Computed values

La2AgAu4Ge3 (P-4m2) / r2SCAN meta-GGA / theoretical band gap with spin-orbit coupling: 0.00 eV
Rb2HfSi2O7 (P2_1/m) / r2SCAN meta-GGA / hole mass (along b): 1.4 m_e / hole mass (along [101]): 2.2 m_e / hole mass (at 14° from [10−1]): 35 m_e